Q: What does SevenNet-0 (machine-learned potential) give for Ti2Pd2Co2ZnAl [P-4m2] (remark: without LO-TO splitting)?
A: The highest optical phonon frequency at Γ is 285 cm^-1.

Task: estimate the r²SCAN result for Cd2GeSe4 [Aem2] (remark: doubtful: the gap is so narrow that the bands may be crossed or inverted).
Answer: theoretical E_g 0.10 eV

Q: What does HSE06 give for WRh7 [Fm-3m]?
A: The theoretical E_g is 0.00 eV.

Task: estimate the PBEsol result for Al6VCrMn8 [I4/mmm] (remark: doubtful).
Answer: v_t (polycrystal) 3.987 km/s and Debye temperature from elastic wave velocities 577.3 K

Q: What does vdW-DF-cx give for AgIn3Sb3 [I4mm] (remark: doubtful: it includes the strain energy of another functional's geometry)?
A: The E_f is 0.12 eV/atom.

Q: What does PET-OMat-S (machine-learned potential) give for Fe2Co [Cmcm]?
A: The volume is 11.5 Å³ per atom.

Task: estimate the PET-OMat-S (machine-learned potential) result for Ru2NiAl [Fm-3m] (+1% equibiaxial strain in (001), other strain components zero).
Answer: energy relative to the unstrained structure 3.439 meV atom⁻¹ and mean in-plane stress σ_∥ (positive = tensile) 4.134 GPa

Q: What does MACE-MPA-0 (machine-learned potential) give for RuFeP4 [P2/m]?
A: The E_f is -0.57 eV/atom.

Task: estimate the PBEsol result for FeGeO3 [Cmcm].
Answer: density of states within about 0.2 eV of the Fermi energy 0.471 states/eV per atom, spin polarization P close to the Fermi level -98.84 % and maximum site-projected spin moment 3.558 μB

Q: What does r²SCAN give for ordered Mg0.5Zn0.5S [Cc]?
A: The energy relative to the Cm ordering is 0.014 meV atom⁻¹.

Task: estimate the SevenNet-l3i5 (machine-learned potential) result for Sr2RuSnO6 [P4/mmm].
Answer: volume 13.3 Å³ per atom

Q: What does SevenNet-0 (machine-learned potential) give for Rb2LaInTe4 [P2/m]?
A: The volume is 39.7 Å³ per atom.

Q: What does DD-r2SCANH give for AsOI [P-1]?
A: The theoretical direct gap E_g,dir is 2.964 eV.

Q: What does rev-vdW-DF2 give for Hf2ZrSn2Se10 [P-3m1]?
A: The theoretical direct gap E_g,dir is 0.802 eV.

Q: What does r²SCAN give for InGa3PNSb2 [Pmm2]?
A: The density of states within about 0.2 eV of the Fermi energy is 0.159 states/eV per atom.

Task: estimate the PBEsol result for Sr3Ta2O8 [R-3m] (remark: doubtful).
Answer: orientationally averaged effective hole mass (harmonic average) 2.148 m0

Task: estimate the rev-vdW-DF2 result for Ga5Al3Te3Se5 [P3m1] (under +3.6% shear between [11-20] and [1-100]) (remark: doubtful: the gap is so narrow that the bands may be inverted).
Answer: orientationally averaged effective hole mass (harmonic average) 0.262 m0

Q: What does SevenNet-0 (machine-learned potential) give for Ge2Pb3ZnO6 [P4mm] (remark: doubtful: it includes the strain energy of another functional's geometry)?
A: The E_f is -1.09 eV/atom.

Q: What does r2SCAN+D3(BJ) give for V2Sn2S3Se5 [P3m1] (FM)?
A: The density of states within about 0.4 eV of the Fermi energy is 0.411 states/eV per atom, the spin polarization P close to the Fermi level is 74.08 % and the maximum site-projected spin moment is 1.425 μB.

Task: estimate the HSE06 result for Ti2CoAl4 [Cm].
Answer: volume 14.8 Å³ per atom

Q: What does HSE06 give for Hf3ZrNi4Ga2Sb2 [C2]?
A: The volume is 17.6 Å³ per atom.

Q: What does PBEsol give for Sc7Fe2Te2 [Imm2]?
A: The theoretical E_g is 0.00 eV.

Q: What does PBEsol+SOC give for K2MoF6 [P-3m1]?
A: The theoretical E_g is 0.00 eV.

Task: estimate the HSE06 result for ordered GeSe0.5Te0.5 [Pmn21].
Answer: theoretical direct gap E_g,dir 1.080 eV